## two-atom system of uncharged As and Tc in free space, zero of energy at infinitely separated atoms, lowest electronic state obtained
scalar-relativistic ωB97M-V results
remark: not checked against measurements
interaction energy at a separation of 0.7 Å: 654.0 eV
interaction energy at a separation of 0.8 Å: 399.2 eV
interaction energy at a separation of 0.9 Å: 252.5 eV
interaction energy at a separation of 1 Å: 161.3 eV
interaction energy at a separation of 1.1 Å: 102.9 eV
interaction energy at a separation of 1.2 Å: 65.05 eV

## the gas-phase reaction SiMe3(NMe2) + NH3 → SiMe3(NH2) + HNMe2
ωB97M(2)//PBE0-D3(BJ) results
remark: not checked against measurements
heat of reaction at 298 K (ΔH, negative if exothermic): 1.5 kJ/mol

## GaAs, V_As–H_i, charge +1, spin 1/2, about Cs symmetry, nucleus: As with 4 Ga at 2.45 Å, 6.22 Å from the atom with the most spin
r2SCAN on HSE06 geometries results
remark: this charge is never the stable one; the isotropic part lacks core polarization; in a test radical the isotropic part was over 25% off the all-electron value
Fermi contact hyperfine constant of ⁷⁵As: 55.5 MHz
axial component T of the As-75 hyperfine tensor (A∥ = a_iso + 2T): 5.78 MHz

## the reaction SiHOH* → OH* + SiH* on Si-terminated tetragonal MoSi2(112)
optB88-vdW//rev-vdW-DF2 results
remark: the same calculation in rev-vdW-DF2 missed its lab check
activation energy from the adsorbed reactant: 0.40 eV

## a free-standing (111) film of 4 cation layers cut from polar orthorhombic (Pca21) Hf0.5Zr0.5O2, polar axis c, Hf and Zr in alternate planes, with 4 H2O taken up on each face and 1 × (H⁺ taken off on the positive face and H⁺ added on the negative face) per 45 Å² cell
r2SCAN+rVV10 results
remark: not checked against measurements; some molecules are loosely bound and turn easily; sensitive to the arrangement of H; the k-mesh can miss a band edge
ionisation potential at the positive polar surface: 6.01 eV
ionisation energy I of the surface with negative bound charge: 5.39 eV
EA (positive polar face): 1.34 eV
electron affinity (EA) on the face with negative polarisation charge: 0.73 eV
theoretical energy gap (counting any surface states): 4.67 eV

## WO3(001) (monoclinic, clean surface), ordered monolayer of the amine C10H6F17N (R-NH2 → RNH2*, R = 1H,1H,2H,2H-perfluorodecyl), grafting density 3.69 molecules/nm², 2 per simulation cell
rev-vdW-DF2 results
remark: this kind of calculation missed its lab check
monolayer thickness (top atom of the uncoated surface to top atom of the molecules, excluding H): 12.9 Å

## amorphous In-Ga-Zn-O (In:Ga:Zn = 2:3:1), O atom (bonded to 1 In, 1 Ga and 1 Zn; 3.01 Å from the defect) at an O vacancy holding one H (charge -1; as H on metal; the missing O was bonded to 1 In, 2 Ga and 1 Zn; nearest metals Zn at 1.5 Å, Ga at 1.8 Å, Ga at 2.1 Å, Zn at 2.6 Å and In at 3.6 Å)
r2SCAN meta-GGA results
remark: such values missed their lab check; a learned potential made the glass; metals trap two of the electrons, and in HSE06 such forms are almost never as stable as charge +1; the sign means little, as η is near 1
¹⁷O quadrupole coupling constant (C_Q): 4.43 MHz
quadrupole asymmetry parameter η: 0.91

## cubic BAs (F-43m), S_As defect, q = +1, n_def = 1 × 10²⁰ cm⁻³, no scattering by free carriers
r2SCAN + T-matrix and Boltzmann transport results
remark: this method missed its lab check on dopants that give free carriers
reduction in lattice thermal conductivity at 300 K: 82 %
thermal resistivity increment ΔW (300 K): 3.2 m K/kW